DFT results

Compound; Symmetry; System; Theory; Remark; Result; experiment
Pb5S2SeTe2; I4mm; -; PET-MAD-S 1.6 (machine-learned potential); -; formation energy per atom -0.6 eV atom⁻¹; -
SrCoPdO6; P-31m; -; r²SCAN; -; "lattice parameter a 4.998 Å; lattice parameter c 10.87 Å; crystallographic density D_x 4.930 g/cm^3; average distance from each atom to its closest neighbor 1.961 Å; shortest Co–X distance (X in the first shell) 1.845 Å; longest Co bond length in the first coordination shell 1.845 Å"; -
Au3NbS3Se; R3m; using the Ag3NbS3Se cell parameters; GGA-PBEsol; -; Debye temperature (elastic) 193.5 K; -
PuRu; Pm-3m; [110] axis strained by +2.4%, remaining dimensions unchanged; LDA; doubtful; "near-Fermi-level density of states (DOS, window half-width ≈ 0.2 eV) 2.625 states/eV per atom; average Fermi velocity 1.581 10⁵ m/s; spin polarization near the Fermi level 80.09 %; maximum spin magnetic moment on a single atom 4.445 μ_B"; -
In5GaP3Sb3; Pmm2; -; SevenNet-l3i5 (machine-learned potential); -; volume per atom 30 Å^3/atom; -
Au2CuAlTe4; Fmm2; -; PET-OMat-S (machine-learned potential); -; volume per atom 29 Å^3/atom; -
cubic AlP; -; -; B3LYP; -; theoretical electronic band gap 3.1 eV; band gap = 2.45 eV (300 K, indirect)
W4Ru3Al; Pmmm; -; MACE-MPA-0 (machine-learned potential); without LO-TO splitting; highest-frequency Γ mode without LO–TO splitting 287 cm^-1; -